DFT results

MACE-MPA-0 (machine-learned potential) run on GePdNi2Si2 in No. 99 finished: compression modulus = 130 GPa
vdW-DF3-opt2 run on GePTe3 in No. 148, (0001) biaxial strain, ε = +3% finished: lowest zone-centre optic mode frequency (negative when imaginary) = 48.53 cm^-1
PBE0 run on ordered Mg0.5Cd0.25Zn0.25Te in No. 115, P = 6 GPa finished: calculated VBM–CBM gap = 3.49 eV
r²SCAN run on ordered GaP0.25As0.75 in No. 25 finished: lowest zone-centre optic mode frequency (negative when imaginary) = 77.47 cm^-1, isotropic average of the lattice thermal conductivity tensor at room temperature = 36.00 W/m-K, average lattice thermal conductivity of the isotopically pure crystal at room temperature = 36.76 W/m-K
mBEEF run on ordered CdS0.25Se0.25Te0.5 in No. 160 finished: directional harmonic mean hole mass ⟨1/m_h*⟩⁻¹ = 0.260 mₑ
HSE06 run on La2TeSeO6F2 in No. 1 finished: calculated VBM–CBM gap = 5.36 eV
rev-vdW-DF2 run on CuSrTeF in No. 129, uniaxially strained by +2.4% along [100] finished: cell volume per atom = 21.0 A^3/atom
SevenNet-0 (machine-learned potential) run on ZrSiC2 in No. 160 (remark: doubtful: the cell is unstable against strain in DFT) finished: c44 = 35.33 GPa, polycrystalline Poisson's ratio ν (Hill average) = 0.356, v_L (polycrystal) = 7.486 km/s, transverse sound velocity v_t of the polycrystalline aggregate = 3.536 km/s, Θ_D (elastic) = 499.4 K